DFT results

gas-phase reaction PCl2(NH2) → PCl2 + NH2 by PBE0-D3(BJ) (remark: not checked against measurements) → bond dissociation enthalpy at 298 K 329.3 kJ/mol, reaction entropy at 298 K and 1 bar 156 J/(mol K)
gas-phase reaction Co(MeCp)(C2H4)2 → Co(C2H4)2 + MeCp by r²SCAN-D4//PBE0-D3(BJ) (remark: not checked against measurements) → bond dissociation enthalpy at 298 K 287.3 kJ/mol
the gas-phase reaction BMe2(NiPr2) → BMe2 + NiPr2 by r²SCAN-D4//PBE0-D3(BJ) (remark: not checked against measurements) → bond dissociation enthalpy at 298 K 456.6 kJ/mol
gas-phase reaction Y(thd)3 → Y(thd)2 + thd, thd: 2,2,6,6-tetramethyl-3,5-heptanedionato by ωB97M(2)//PBE0-D3(BJ) (remark: not checked against measurements; the functionals disagree widely; the program warned about an electronic state) → bond dissociation enthalpy at 298 K 560.9 kJ/mol
gas-phase reaction Si(SiMe3)(NMe2)3 → Si(NMe2)3 + SiMe3 by ωB97M-V//PBE0-D3(BJ) → bond dissociation enthalpy at 298 K 338.8 kJ/mol, Gibbs energy of reaction at 298 K and 1 bar 279 kJ/mol, Gibbs energy of reaction at 500 K and 1 bar 238 kJ/mol, Gibbs energy of reaction at 700 K and 1 bar 197 kJ/mol
gas-phase reaction AuCl(C2H4) → AuCl + C2H4 by ωB97M-V//PBE0-D3(BJ) (remark: this method missed its lab check) → bond dissociation enthalpy at 298 K 187.1 kJ/mol, Gibbs energy of reaction at 298 K and 1 bar 143 kJ/mol, Gibbs energy of reaction at 500 K and 1 bar 112 kJ/mol, Gibbs energy of reaction at 700 K and 1 bar 83 kJ/mol
gas-phase reaction S(NMe2) → S + NMe2 by ωB97M(2)//PBE0-D3(BJ) (remark: not checked against measurements) → bond dissociation enthalpy at 298 K 316.9 kJ/mol
gas-phase reaction BH2(SMe) → BH2 + SMe by CCSD(T)//PBE0-D3(BJ) (remark: not checked against measurements) → bond dissociation enthalpy at 298 K 461.3 kJ/mol